Pb$_2$Mg$_2$S$_3$Se (space group No. 6), neutral interstitial copper ($\mathrm{Cu_{i}}$), relative to the pure elements, supercell of 32 atoms; PET-OMat-S (machine-learned potential); defect formation enthalpy ΔH$_f$ 1.15 eV
Sn$_7$CdO$_8$ (space group No. 38), neutral tin vacancy ($\mathrm{V_{Sn}}$) (site 5 of 5), relative to the pure elements, supercell of 32 atoms; rVV10; defect formation enthalpy ΔH$_f$ 3.91 eV
Cd$_2$MgTe$_3$ (space group No. 4), neutral tellurium vacancy ($\mathrm{V_{Te}}$) (site 3 of 3), relative to the pure elements, supercell of 24 atoms; DFT-LDA (remark: doubtful: it includes the strain energy of another functional's geometry); defect formation enthalpy ΔH$_f$ 3.05 eV
Ga3AlN2Sb2 (space group P1), neutral Sb-on-Ga antisite (site 6 of 6), 32-atom cell, from the pure elements; PET-OMat-S (machine-learned potential); defect formation enthalpy ΔH$_f$ 1.59 eV
Zn$_3$AuNi$_4$ (space group No. 51), neutral nickel on the zinc site ($\mathrm{Ni_{Zn}}$) (site 3 of 3), relative to the pure elements, supercell of 32 atoms; AM05 (remark: doubtful: it includes the strain energy of another functional's geometry); defect formation enthalpy ΔH$_f$ 0.72 eV
Ir$_4$LaB$_4$ (space group No. 86), neutral interstitial hydrogen ($\mathrm{H_{i}}$), relative to the pure elements, supercell of 36 atoms; MS1 (remark: doubtful: it includes the strain energy of another functional's geometry); defect formation enthalpy ΔH$_f$ 0.78 eV
SnPtCa (space group No. 157), neutral platinum vacancy ($\mathrm{V_{Pt}}$) (next to 6 Ca and 3 Sn), relative to the pure elements, supercell of 27 atoms; r2SCAN+D3(BJ)-ATM+SOC; defect formation enthalpy ΔH$_f$ 1.82 eV
BiTiHf (space group No. 62), neutral bismuth on the hafnium site ($\mathrm{Bi_{Hf}}$), relative to the pure elements, supercell of 24 atoms; DFT (PBEsol); defect formation enthalpy ΔH$_f$ 2.05 eV
Sc$_5$Ge$_2$Te$_2$ (space group No. 64), neutral scandium on the germanium site ($\mathrm{Sc_{Ge}}$), relative to the pure elements, supercell of 36 atoms; DFT-LDA (remark: doubtful: it includes the strain energy of another functional's geometry); defect formation enthalpy ΔH$_f$ 3.38 eV
GaAg$_3$Te$_4$ (space group No. 121), neutral interstitial boron ($\mathrm{B_{i}}$), relative to the pure elements, supercell of 32 atoms; HSE06 hybrid DFT (remark: doubtful: it includes the strain energy of another functional's geometry); defect formation enthalpy ΔH$_f$ 0.84 eV
Sr4TaTi3O12 (space group Im-3m), neutral O vacancy (next to 2 Ti), 40-atom cell, from the pure elements; HSE06 hybrid DFT (remark: doubtful: it includes the strain energy of another functional's geometry); defect formation enthalpy ΔH$_f$ 6.31 eV
Ba2SrUO6 (space group R-3), neutral Sr-on-Ba antisite, 30-atom cell, from the pure elements; DFT (PBEsol); defect formation enthalpy ΔH$_f$ 0.13 eV
MoTiB$_4$ (space group No. 191), neutral molybdenum vacancy ($\mathrm{V_{Mo}}$), relative to the pure elements, supercell of 24 atoms; r2SCAN-L; defect formation enthalpy ΔH$_f$ 0.48 eV
Pd2Ag5 (space group C2/m), neutral Pd-on-Ag antisite (site 1 of 3), 28-atom cell, Ag-rich; r2SCAN meta-GGA; defect formation enthalpy ΔH$_f$ 0.15 eV
BaIrRhCu (space group R3m), neutral Cu vacancy, 32-atom cell, from the pure elements; DFT (PBEsol); defect formation enthalpy ΔH$_f$ 1.10 eV
GaAuZr$_4$ (space group No. 124), neutral gold self-interstitial ($\mathrm{Au_{i}}$), relative to the pure elements, supercell of 24 atoms; DFT (PBEsol); defect formation enthalpy ΔH$_f$ 1.90 eV
Ta4Co7Ag (space group R-3m), neutral Co vacancy (next to 6 Co), 36-atom cell, from the pure elements; BEEF-vdW (remark: doubtful: it includes the strain energy of another functional's geometry); defect formation enthalpy ΔH$_f$ 2.15 eV
Ru$_4$Ca$_3$Ge$_4$ (space group No. 217), neutral ruthenium vacancy ($\mathrm{V_{Ru}}$), relative to the pure elements, supercell of 44 atoms; DFT (PBEsol); defect formation enthalpy ΔH$_f$ 1.03 eV
Re$_2$CoO$_8$ (space group No. 147), neutral rhenium vacancy ($\mathrm{V_{Re}}$), relative to the pure elements, supercell of 33 atoms; TM (remark: doubtful: it includes the strain energy of another functional's geometry); defect formation enthalpy ΔH$_f$ 9.76 eV
Cs$_4$Cl$_3$Br (space group No. 139), neutral cesium vacancy ($\mathrm{V_{Cs}}$) (next to 2 Br and 4 Cl), relative to the pure elements, supercell of 32 atoms; DFT-LDA (remark: doubtful: it includes the strain energy of another functional's geometry); defect formation enthalpy ΔH$_f$ 5.29 eV
InIr$_2$Mg (space group No. 123), neutral interstitial hydrogen ($\mathrm{H_{i}}$), relative to the pure elements, supercell of 32 atoms; PET-OMat-S (machine-learned potential); defect formation enthalpy ΔH$_f$ -0.08 eV
ZrScSi (space group No. 129), neutral zirconium on the scandium site ($\mathrm{Zr_{Sc}}$), relative to the pure elements, supercell of 24 atoms; MACE-MPA-0 (machine-learned potential); defect formation enthalpy ΔH$_f$ -0.13 eV
Ga$_2$Ti$_3$N (space group No. 213), neutral gallium vacancy ($\mathrm{V_{Ga}}$), relative to the pure elements, supercell of 24 atoms; DFT-LDA (remark: doubtful: it includes the strain energy of another functional's geometry); defect formation enthalpy ΔH$_f$ 2.72 eV
Ni$_5$SiSe$_2$, neutral selenium vacancy ($\mathrm{V_{Se}}$) in a sheet, relative to the pure elements, supercell of 32 atoms; SCAN+rVV10 (remark: doubtful: it includes the strain energy of another functional's geometry); defect formation enthalpy ΔH$_f$ 2.24 eV
Ga$_2$Cu$_2$Ni$_2$TiHf (space group No. 115), neutral hafnium vacancy ($\mathrm{V_{Hf}}$), relative to the pure elements, supercell of 32 atoms; MACE-MPA-0 (machine-learned potential); defect formation enthalpy ΔH$_f$ 0.68 eV
AlIn$_3$P$_4$ (space group No. 166), neutral interstitial hydrogen ($\mathrm{H_{i}}$), relative to the pure elements, supercell of 32 atoms; SevenNet-0 (machine-learned potential); defect formation enthalpy ΔH$_f$ 0.67 eV
ZnHgCd$_4$Te$_6$ (space group No. 146), neutral tellurium self-interstitial ($\mathrm{Te_{i}}$), relative to the pure elements, supercell of 24 atoms; DFT (PBEsol); defect formation enthalpy ΔH$_f$ 1.54 eV
Al$_3$Rh$_4$Ti (space group No. 123), neutral aluminum vacancy ($\mathrm{V_{Al}}$) (site 2 of 3), relative to the pure elements, supercell of 32 atoms; SOGGA (remark: doubtful: it includes the strain energy of another functional's geometry); defect formation enthalpy ΔH$_f$ 2.75 eV
Ga4Al2N3P3 (space group P2), neutral P vacancy (next to 2 Al and 2 Ga), 24-atom cell, from the pure elements; DFT (PBEsol); defect formation enthalpy ΔH$_f$ 1.27 eV
Pb$_2$BaS$_3$ (space group No. 164), neutral lead vacancy ($\mathrm{V_{Pb}}$), relative to the pure elements, supercell of 24 atoms; PET-OMat-S (machine-learned potential); defect formation enthalpy ΔH$_f$ 2.73 eV
Ti5V3C4 (space group Cm), neutral C vacancy (site 3 of 4), 36-atom cell, from the pure elements; MACE-MPA-0 (machine-learned potential); defect formation enthalpy ΔH$_f$ 2.38 eV
Mo$_2$NbTa$_3$ (space group No. 123), neutral niobium on the tantalum site ($\mathrm{Nb_{Ta}}$) (14-fold site), relative to the pure elements, supercell of 24 atoms; r2SCAN meta-GGA; defect formation enthalpy ΔH$_f$ 0.05 eV